compound; symmetry; case; theory; remark; result; experimental value
Zr₅Ti₇O₂₄ (zirconium titanium oxide); Pc; (001) surface; r2SCAN; -; specific surface energy 1.6 J m⁻²; -
monoclinic AlNbO4; C2/m; neutral O vacancy; r2SCAN; -; ΔM_tot per vacancy 0.00 Bohr magnetons; -
ZnInAlSe₄ (zinc indium aluminum selenide); I4̄; (101) surface; r2SCAN+rVV10; may be polar; specific surface energy 0.6 J m⁻²; -
ilmenite NbNaO₃; -; -; HSE06; -; ΔH_f -2.6 eV/atom; NbNaO3 (Pbcm): formation enthalpy -1315.9 kJ/mol (298 K)